formula & space group & case & functional & remark & result \\
\hline
reaction 9 Ni2Al3(s) + Ni(PF3)4(g) → 4 AlF3(s) + 19 NiAl(s) + 4 AlP(s) & - & - & RPBE//rev-vdW-DF2 & this method missed its lab check, putting depositions too far uphill & reaction energy (electronic) -17.87 eV; ΔG at 200 °C with each gas at 1 bar -16.60 eV; ΔG at 300 °C with each gas at 1 bar -16.34 eV; ΔG at 400 °C with each gas at 1 bar -16.07 eV \\
reaction N2H4* → 2 NH2* on Rh(211) precovered with 1.7 (MeCp) per nm² & - & lateral cell area: 1.78 nm² & rev-vdW-DF2 & the layer has a lower arrangement that the search missed & N–N separation in the transition state of the bond undergoing scission 1.86 Å; ν‡ (magnitude of the imaginary frequency, fixed slab) 368 cm⁻¹; transition-state net Bader charge of the adsorbate -0.05 e; ΔZPE‡ (forward) -0.09 eV \\
N_Si in the vicinity of the SiO$_2$/Si(001) interface & - & d = 1.4 Å into Si from interface 2, 4 bonded Si neighbours & TASK & one site in one model; the same calculation in HSE06 missed its lab check & E(0/-1) − E$_V$, with E$_V$ of Si 0.83 eV \\
monoclinic InGaZnO$_4$ & P2/m & complex of a Ga-on-Zn antisite and a substitutional Li impurity at the Zn site, Ga and Zn ordered in rows, charge +1, spin 1/2, about C1 symmetry, nucleus: Zn with 4 O at 1.96 to 2.04 Å, 2.04 Å from the atom with the most spin & PBEsol on HSE06 geometries & the isotropic part lacks core polarization & a$_{iso}$(⁶⁷Zn) -13.9 MHz; ⁶⁷Zn anisotropic hyperfine constant b (A∥ = a + 2b) -1.56 MHz \\
amorphous In-Ga-Zn-O (In:Ga:Zn = 3:2:1) & - & O atom (bonded to 2 In and 1 Ga; 2.82 Å from the defect) at interstitial H (charge -1; as H on metal; nearest metals Ga at 1.6 Å, Zn at 1.8 Å, Ga at 2.9 Å, Ga at 3.2 Å and In at 3.4 Å) & LAK on r2SCAN geometries & such values missed their lab check; a learned potential made the glass; usually not the lowest form at this charge & C_Q(¹⁷O) 5.44 MHz \\
monoclinic HfO2 & P21/c & N on O's site next to N on O's site, on the O site with 3 Hf neighbours at a mean 2.08 Å and the O site with 3 Hf neighbours at a mean 2.08 Å, net spin 2 μB at charge +2 and 1 μB at charge +1 & HISS & the spin is unsure; such values missed their lab check & vertical emission energy for radiative capture of an electron by the defect in charge state +2 2.14 eV; vertical electron photoionization energy of the defect in charge state +1 4.89 eV \\
reaction Si$_2$Cl$_6$* → 2 SiCl$_3$* on Ni/Si-terminated NiSi(111) precovered with 2.6 PF$_3$ per nm² & - & lateral cell area: 1.16 nm² & r2SCAN+rVV10//rev-vdW-DF2 & the same calculation in rev-vdW-DF2 missed its lab check on clean surfaces' barriers; only an estimate, as no saddle converged; further bonds break past the saddle & forward activation barrier from the adsorbed reactant 1.35 eV; apparent activation barrier, referenced to the gas-phase reactant 0.82 eV \\
SiH$_2$I$_2$* → SiH$_2$I* + I* step on IrSi(011) with Si termination, axes b < a < c, and 19.1 Ir per nm² preadsorbed & - & lateral cell area: 1.57 nm² & rev-vdW-DF2 & not checked against measurements; it may split as it lands; the surface itself rearranges; an adsorbed state may be short-lived & Δ$_r$E for separately adsorbed species -1.91 eV \\
amorphous In$_2$O$_3$ & - & no defects, quench #5 & LAK ΔSCF on r2SCAN geometries & such values missed their lab check; a learned potential made the glass & shift in the average binding-energy separation (O 1s minus In 3d) with respect to crystalline In$_2$O$_3$ -0.15 eV \\
F⁻ attack on the Si-Si bond of SiH$_3$-SiH$_3$ in aqueous solution (silicon cluster model) & - & 6 additional explicit H₂O, etchant at 1 mol L⁻¹, associative reaction path & PBE0-D3(BJ)/SMD//B3LYP-D4 & this method missed its lab check; in ωB97M-V/SMD it lies below a neighboring minimum, so is no barrier from that side & free energy of the H-transfer transition state TS4 relative to the isolated reactants at 25 °C 81.6 kJ/mol \\
amorphous InZnO_x (In/Zn = 2/1) & - & O atom (bonded to 3 In and 1 Zn; 3.95 Å from the defect) at an O vacancy holding one H (charge +1; as H on metal; the missing O was bonded to 3 In and 1 Zn; nearest metals Zn at 2.0 Å, In at 2.1 Å, In at 2.2 Å, In at 2.8 Å and In at 3.5 Å) & DFT-r2SCAN & such values missed their lab check; a learned potential made the glass & C_Q(¹⁷O) 3.13 MHz; quadrupolar asymmetry 0.41 \\
bare Pd(111) substrate & - & ordered monolayer of the phosphonic acid C10H6F17O3P (R-PO(OH)2 → RPO3H* + ½ H2, R = 1H,1H,2H,2H-perfluorodecyl) & BEEF-vdW on rev-vdW-DF2 geometries & not checked against measurements; r2SCAN+rVV10's magnetism here may be an artefact; a small difference, which magnifies errors; at one density or more, without spin, though the layer may be magnetic & ΔE$_{rxn}$ per additional molecule for a coverage change from 2.54 to 3.05 nm⁻² (exothermic if negative) -1.7 eV \\
anatase TiO$_2$ & - & substitutional Y impurity at the Ti site, N↑ − N↓ equivalent to 2 μB at q = +1 and 1 μB at q = 0 & DD-r2SCAN & the same atoms are lower as another defect; such values missed their lab check & vertical emission energy for radiative capture of an electron by the defect in charge state +1 1.31 eV \\
hexagonal Ti$_2$AlC & P6$_3$/mmc & substitutional Fe impurity at the C site & PBEsol on r2SCAN geometries & not checked against measurements & dissolution energy of Fe with bulk Fe and diamond as reference states 4.79 eV \\
wurtzite ZnO & P6$_3$mc & complex of a substitutional N impurity at the O site and an O vacancy, Cs-symmetric defect, net charge +1 & HSE06 at r2SCAN's lattice & - & average distance between the defect N atom and 4 neighboring Zn atoms 1.908 Å \\
α-Al$_2$O$_3$ & - & substitutional Ru impurity at the Al site, charge 0, spin 1/2, about C3 symmetry, nucleus: O with 4 Al at 1.84 to 1.99 Å, 4.38 Å from the atom with the most spin, mean of 3 alike & r2SCAN on HSE06 geometries & in a test radical the isotropic part was over 25% off the all-electron value & a$_{iso}$(¹⁷O) -1.68 MHz; anisotropic ¹⁷O hyperfine coupling constant b (A∥ = a + 2b) -0.43 MHz \\
initially clean Al(111) surface with Cl at a coverage of 7.3 × 10¹⁴ cm⁻² & - & recoil ejection of Cl from the surface, single trajectory, topmost Cl bonded to 1 surface Al atom and given 6.661 eV of kinetic energy along the outward normal, 0.83 nm² supercell, T = 0 K & r2SCAN molecular dynamics & - & ΔE$_{pot}$(t = 9.02 fs) 1.08 eV; ΔE$_{pot}$(t = 19.54 fs) 2.46 eV; ΔE$_{pot}$(t = 32.09 fs) 3.54 eV; ΔE$_{pot}$(t = 44.57 fs) 4.20 eV; ΔE$_{pot}$(t = 62.09 fs) 4.69 eV; ΔE$_{pot}$(t = 78.56 fs) 4.90 eV \\
cubic HfN & Fm-3m & vacancy-mediated migration of La, substitutional on the Hf site, paired with V_Hf & optB86b-vdW on r2SCAN geometries & not checked against measurements & E$_b$(solute–vacancy), with E$_b$ > 0 for attraction 0.03 eV \\
clean InSb(110) surface & - & neutral Si atom on In's site, lateral cell area of 1.80 nm² & r2SCAN+rVV10 & this method missed its lab check & segregation energy from the sixth atomic layer to the top atomic layer, negative if favourable -0.50 eV; segregation energy from the 6th to the 2nd atomic layer, negative if favorable -0.21 eV; subsurface segregation energy from layer 6 to layer 3, negative if favored -0.13 eV; segregation energy from the sixth to the fourth atomic layer, negative if favourable -0.01 eV \\
the reaction SiH3Cl* → SiH3* + Cl* on Si-terminated TaSi2(10-12) precovered with 7.9 CH3 per nm² & - & 1.53 nm² cell & rev-vdW-DF2 & this method missed its lab check on clean surfaces' barriers; the surface itself rearranges; an adsorbed state may be short-lived; it may split as it lands; the layer has a lower arrangement that the search missed; the barrier may be far too high, as the path may not begin at the reactant's lowest pose; the saddle has no imaginary mode on a rigid slab; further bonds break past the saddle & forward activation barrier from the adsorbed reactant 0.92 eV \\
Al(C2H5)(acac) adsorbed on Al/Cu-terminated θ-CuAl2(101) & - & acac: acetylacetonate & rev-vdW-DF2 & this method missed its lab check & reaction energy to form it from solid aluminum and gaseous CH$_4$, H$_2$O and H$_2$ 3.52 eV \\
low quartz (SiO$_2$) & - & complex of a substitutional C impurity at the O site and an O vacancy, N↑ − N↓ equivalent to 2 μB at q = 0 and 1 μB at q = -1 & HSE06 + one-dimensional multiphonon theory & the spin is unsure; from an extrapolated curve; such values missed their lab check badly, and real capture can be far faster & σ$_n$(T = 300 K) for direct multiphonon capture of an electron at a defect of charge 0 2.6e-23 cm²; σ$_n$(T = 150 K) for direct multiphonon capture of an electron at a defect of charge 0 1.1e-23 cm²; σ$_n$(T = 450 K) for direct multiphonon capture of an electron at a defect of charge 0 1.2e-22 cm²; direct multiphonon rate coefficient for electron capture at room temperature into the defect with initial charge q = 0 4.3e-16 cm³/s; activation energy of the electron capture cross-section near 300 K, charge state 0 0.07 eV \\
silicon–hydrogen bond cleavage in SiH(OH)$_2$-H by HF under aqueous conditions & - & 3 additional explicit H₂O, etchant at 1 mol L⁻¹, associative reaction path & ωB97M-V/SMD//B3LYP-D4 & this method missed its lab check & gas-phase ΔE$_{el}$ part of the activation Gibbs energy at 25 °C 37.8 kJ/mol; continuum solvation contribution to ΔG‡ at 25 °C -23.2 kJ/mol; zero-point vibrational energy (ZPVE) contribution to the Gibbs energy of activation at 25 °C 4.3 kJ/mol; thermal enthalpy contribution to the Gibbs free energy of activation at 25 °C -2.0 kJ/mol; entropy term (-TΔS) of the free energy barrier at 25 °C 50.2 kJ/mol \\
O vacancy whose neighbors include 2 N in place of 2 O, near the interface of a-Al$_2$O$_3$ on a-In$_3$GaZn$_2$O$_8$ & - & 0.4 Å into the a-In$_3$GaZn$_2$O$_8$ from interface 1 & DFT-r2SCAN & one site in one model; the glass itself may hold the carrier; involves a charge at which two N have bonded as N2 or its anion; includes a wider rearrangement of the stack; an unsure charge correction; the same calculation in HSE06 missed its lab check & Fermi level above the amorphous In$_3$GaZn$_2$O$_8$ VBM at which charge states +6 and +5 have equal formation energy 0.23 eV; Fermi level above the amorphous In$_3$GaZn$_2$O$_8$ VBM at which charge states +5 and +1 have equal formation energy 0.81 eV \\
hexagonal WC & P-6m2 & WC-type, uniaxial strain perpendicular to (10-10), lateral lattice parameters fixed & DFT-r2SCAN & - & σ$_{true}$ at 1.2% tensile strain 8.57 GPa; σ$_{true}$ at 3% tensile strain 20.5 GPa; σ$_{true}$ at 6% tensile strain 37.3 GPa; σ$_{true}$ at 9% tensile strain 51.0 GPa; σ$_{true}$ at 12% tensile strain 61.7 GPa; σ$_{true}$ at 15% tensile strain 69.3 GPa \\
monoclinic ZrO2 & P21/c & Sc on Zr's site next to Sc on Zr's site, in its lowest form at each charge & DFT-HSE06 & not checked against measurements & ΔE^f (q = 0, hydrostatic, ΔV/V$_0$ = -1.5%) -13 meV; ΔE^f (q = 0, hydrostatic, ΔV/V$_0$ = +1.5%) 27 meV; ΔE$_{form}$ (-2% biaxial strain, (001) plane, q = 0) -6 meV; ΔE$_{form}$ (+2% biaxial strain, (001) plane, q = 0) -31 meV; formation energy change ΔE$_{form}$ of the defect in charge state 0 (uniaxial stress ∥ [100], -1% strain) 19 meV; formation energy change ΔE$_{form}$ of the defect in charge state 0 (uniaxial stress ∥ [100], +1% strain) -16 meV \\
cubic GaP & - & complex of a substitutional Si impurity at the Ga site and a Ga vacancy, charge 0, spin 1, about Cs symmetry, nucleus: P with 4 Ga at 2.36 to 2.38 Å, 3.85 Å from the atom with the most spin, mean of 2 alike & DD-PBE0 on HSE06 geometries & the isotropic part lacks core polarization & ³¹P Fermi contact hyperfine constant 15.4 MHz; anisotropic part of the ³¹P hyperfine tensor, (A∥ − a$_{iso}$)/2 9.20 MHz \\
zinc- and hafnium-codoped wurtzite GaN, with 8.33% and 8.33% of cation sites occupied, respectively & - & (0001) film, equibiaxial strain 0%, one SQS realization (Ga$_{40}$Zn$_4$Hf$_4$N$_{48}$), lowest unconstrained path found for polarization switching in 48 f.u. & HSE06 on r2SCAN+rVV10 geometries & not checked against measurements & energy barrier for polarization reversal 95.6 meV per formula unit \\
magnesium- and tungsten-codoped wurtzite GaN, with 25% and 8.33% of cation sites occupied, respectively & - & 0 GPa, one Ga$_{32}$Mg$_{12}$W$_4$N$_{48}$ quasirandom supercell, lowest of the unconstrained ferroelectric switching paths found, 48 formula units & DFT (LDA) & not checked against measurements & energy barrier for polarization reversal 108.0 meV per formula unit \\
polar Pca2₁ phase of Hf$_{0.5}$Zr$_{0.5}$O$_2$ with 3.12 cat.% Be and compensating vacancies on 1.56% of O sites & - & (111) thin film, in-plane biaxial strain 0%, one Zr$_{16}$Hf$_{15}$BeO$_{63}$ quasirandom supercell, homogeneous ferroelectric switching along the Pbcm path in which O²⁻ penetrates the cation planes & DFT (LDA) & the same calculation in r2SCAN+rVV10 missed its lab check; real films switch at far lower fields & intrinsic coercive field from the maximum slope of the switching path, forward 15.3 MV/cm; E$_c$,int from the path's maximum slope, backward direction 15.4 MV/cm \\
W-on-In substitutional defect near the amorphous HfO$_2$/amorphous In$_3$GaZn$_2$O$_8$ heterointerface & - & 0.7 Å into the amorphous In3GaZn2O8 from interface 2, at a site bonded to 6 O, Fermi level at the VBM of amorphous In3GaZn2O8, against bcc W and tetragonal In & DFT-r2SCAN & one site in one model; includes a wider rearrangement of the stack; not converged with the cell's size; not checked against measurements & formation energy of the defect with charge q = +3 -6.17 eV \\
oxygen vacancy with incorporated hydrogen near the interface of amorphous SiO$_2$ on amorphous InGaZnO$_4$, model 2 & - & 5.7 Å into the a-SiO$_2$ from interface 1 & HISS & one site in one model; a nearby site is lower; a lower state of another sort isn't counted; not checked against measurements & energy gain on capture of a free H atom (positive if bound) without change of the charge state 0 1.13 eV; E$_b$(H) at E$_F$ = E$_C$ of a-InGaZnO$_4$ (vs. free H atom, E$_b$ > 0 means bound) 1.33 eV \\